First-principles data

| formula | symmetry | system | functional | remark | result |
|---|---|---|---|---|---|
| Fe2P2O7 | C2/m | - | PBEsol+SOC | - | maximum local spin moment 3.608 μ_B; largest magnitude of the atomic orbital moment μL 0.037 μ_B |
| NiNbO4 | C2/m | (001) surface, 6.1 Å film | HSE06 hybrid DFT | - | maximum local spin moment 1.047 μ_B |
| rhombohedral PbReF6 | R-3 | - | DFT-LDA | - | maximum local spin moment 2.272 μ_B |
| monoclinic Co2V2O7(010) surface | C2/m | 8.5 Å film | HSEsol | - | maximum local spin moment 2.672 μ_B |
| rhombohedral LiErS2(11-20) surface | R-3m | 3.9 Å film | HSE06 hybrid DFT | - | maximum local spin moment 2.970 μ_B |
| YbFe2Ge2 | I4/mmm | Zn substituting for Ge, 1 in 10 | r2SCAN meta-GGA | - | maximum local spin moment 2.743 μ_B |
| tetragonal AgCu2BiF8 | I-4 | - | DFT-LDA | - | maximum local spin moment 0.000 μ_B |
| trigonal Be12Cd4Zn8Te23Br | P3m1 | - | r2SCAN+D4 | doubtful: the moment doesn't fit the electron count, so bands are partly filled on this k-mesh | maximum local spin moment 0.042 μ_B |
| monoclinic SrPb3Cu2O6 | C2 | - | HSE12 | doubtful | maximum local spin moment 0.646 μ_B |
| trigonal NaBaGaF6 | P312 | H_i^×, 27-atom cell | r2SCAN meta-GGA | doubtful: two programs disagree under PBEsol | maximum local spin moment 0.832 μ_B |
| orthorhombic PuI3 | Cmcm | - | HISS | - | maximum local spin moment 4.912 μ_B |
| MnFe2Ni | P-6m2 | (11-20) surface, 3.7 Å film | GGA-PBEsol | doubtful: the cells may differ in a second way, such as a distortion that only some of them made, so their differences needn't come from the stated change | maximum local spin moment 3.446 μ_B |
| beta-BeH2O2 | - | P_O (site 2 of 2), 1 in 16 | PBEsol+D3(BJ) | doubtful: the result may have an error that comes from the set-up or the analysis | maximum local spin moment 0.301 μ_B |
| orthorhombic Cu2NiO3 | Pmmn | - | HSEsol | not the ground state | maximum local spin moment 1.729 μ_B |
| CuB2C8N8 | C2/m | - | HSEsol | - | maximum local spin moment 0.797 μ_B |
| Y2FeC2 | C2/m | neutral C vacancy (next to 1 Fe), 30-atom cell | r2SCAN meta-GGA | - | maximum local spin moment 2.250 μ_B |
| tetragonal MnFe2F8 | I-42m | - | r2SCAN meta-GGA | not the ground state | maximum local spin moment 4.440 μ_B |
| TiTaMnIr | F-43m | (110) surface, 4.3 Å film | GGA-PBEsol | doubtful | maximum local spin moment 0.000 μ_B |
| trigonal Rb2LiCrBr6(10-10) surface | P-3m1 | 6.3 Å film | PBEsol+SOC | - | maximum local spin moment 2.917 μ_B; largest magnitude of the atomic orbital moment μL 0.021 μ_B |
| tetragonal Ca2Cu2CoO2S2 | I4/mmm | - | HSE06 hybrid DFT | doubtful | maximum local spin moment 2.672 μ_B |
| UVC2 | Pnma | (100) surface, 11.0 Å film | r2SCAN meta-GGA | doubtful: differences from other cells or methods may come from unequal k-meshes, smearings or other settings | maximum local spin moment 1.766 μ_B |
| trigonal Ba3Mn2WO9 | P-3m1 | - | GGA-PBEsol | - | maximum local spin moment 3.369 μ_B |
| ReCr2O6 | P42/mnm | (001) surface, 9.0 Å film | vdW-DF-C09 | - | maximum local spin moment 2.766 μ_B |
| rhombohedral V2Te3 | R-3c | - | HISS | - | maximum local spin moment 2.469 μ_B |